Simulation summary

binary-encounter-Bethe (BEB) theory on G0W0 levels//ωB97X-D3(BJ) gives gaseous SnH2(NMe2) (name: (dimethylamido)dihydridotin) (remark: not checked against measurements) an incident electron energy at maximum ionization cross section of 65 eV.

rev-vdW-DF2 predicts that the band of the umbrella of CH3 bonded to three Ru (one mode per cell) at the reacting site after the step NMe2* → NMe* + CH3* (earlier: NMe2 is adsorbed alone) on clean (0001) surface of ruthenium (cell covering 1.0 square nanometres) (remark: not checked against measurements; the product may have lower forms) has an out-of-plane IR intensity per cell of 15 km/mol.

r2SCAN+rVV10 gives the reaction O-Hf(NMe2)3* + H2O → O-Hf(NMe2)2(OH)* + HNMe2 (co-reactant's ligand exchange; following O-H* + Hf(NMe2)4 → O-Hf(NMe2)3* + HNMe2; the grafted Hf is bonded to one O and one OH of the surface) on amorphous InGaZnO4 with 6.9 OH/nm² (cell cross-section 1.16 nm² parallel to the surface) (remark: this method missed its lab check on barriers; a barrierless path may exist; a higher saddle may lie on the way; one patch of a glass that a learned potential made; other bonds change too; the saddle covers only a later part of the step; the saddle covers only part of the step) a ΔE‡_rev (adsorbed products) of 0.66 eV.

RPBE//rev-vdW-DF2 gives the reaction CH3CH2OH* → CH3CHOH* + H* on Mo(110) precovered with 2.9 (CH3)3CN per nm² (1.75 nm² cell) (remark: any barrier to entering the layer is left out) a transition-state energy relative to the gas-phase reactant of 1.63 eV.